DFT results

## SnSe2 (tin selenide) (P63/mmc)
rVV10 results
remark: doubtful
extinction coefficient at 589 nm: 1.966